{"formula": "PdAuSi", "sg": "F-43m", "xc": "r2SCAN meta-GGA", "real part of the dielectric constant at a wavelength of 633 nm": -13, "imaginary permittivity ε″ at 633 nm": 2.6}
{"formula": "tetragonal Nb-Rh-Cu compound Nb5Rh4Cu", "sg": "P4/mmm, No. 123", "xc": "r2SCAN meta-GGA", "real part of the dielectric constant at a wavelength of 633 nm": -1.0, "imaginary permittivity ε″ at 633 nm": 31}